* Ti2GaC MAX phase, cadmium dopant on a gallium site (Cd_Ga), 1 out of 8: PBEsol DOS within ~0.4 eV of EF 0.429 states/eV per atom